DFT results

1. (100) FrCdP surface in P4/nmm, d_slab = 6.7 Å: DFT-PBEsol CBM depth below vacuum 2.85 eV